Computed values

compound  symmetry  functional  result
CsRb(BF₄)₂  R-3m  r²SCAN shifted to the HSE06 gap  n(0) 1.37; high-frequency dielectric constant ε∞ 1.87; refractive index at a wavelength of 589 nm 1.37; long-wavelength birefringence 0.001; birefringence Δn at 589 nm 0.001; Vd 130
Cs3Er2Br9  R-3c  r²SCAN+rVV10 shifted to the HSE06 gap  n(0) 1.81; high-frequency dielectric constant ε∞ 3.27; refractive index at a wavelength of 589 nm 1.84; long-wavelength birefringence 0.018; birefringence Δn at 589 nm 0.020; Vd 33
LaAuN  I4/mmm  r²SCAN shifted to the HSE06 gap  n(0) 3.58; high-frequency dielectric constant ε∞ 12.8; refractive index at a wavelength of 589 nm 3.13; long-wavelength birefringence 0.466; birefringence Δn at 589 nm 1.139; photon energy hν at the 1 per micron onset of direct absorption 0.66 eV
KNaCuP  P2₁/m  r²SCAN shifted to the HSE06 gap  n(0) 2.56; high-frequency dielectric constant ε∞ 6.54; refractive index at a wavelength of 589 nm 3.42; long-wavelength birefringence 0.626; birefringence Δn at 589 nm 2.102; photon energy hν at the 1 per micron onset of direct absorption 1.98 eV
Gd₂SeCl₄  C2/c  r²SCAN shifted to the HSE06 gap  n(0) 2.03; high-frequency dielectric constant ε∞ 4.12; refractive index at a wavelength of 589 nm 2.08; long-wavelength birefringence 0.073; birefringence Δn at 589 nm 0.085; Vd 27
CoV₂O₆  C2/c  r²SCAN+U shifted to the HSE06 gap  n(0) 2.17; high-frequency dielectric constant ε∞ 4.72; refractive index at a wavelength of 589 nm 2.29; long-wavelength birefringence 0.157; birefringence Δn at 589 nm 0.180; Vd 13
SrPdBr₄  I-4m2  r²SCAN+rVV10 shifted to the HSE06 gap  n(0) 1.96; high-frequency dielectric constant ε∞ 3.85; refractive index at a wavelength of 589 nm 2.05; long-wavelength birefringence 0.320; birefringence Δn at 589 nm 0.398; photon energy hν at the 1 per micron onset of direct absorption 2.81 eV
Ca₂FeO₃Cl  P4/nmm  r²SCAN+U shifted to the HSE06 gap  n(0) 1.95; high-frequency dielectric constant ε∞ 3.82; refractive index at a wavelength of 589 nm 2.01; long-wavelength birefringence 0.041; birefringence Δn at 589 nm 0.057; Vd 24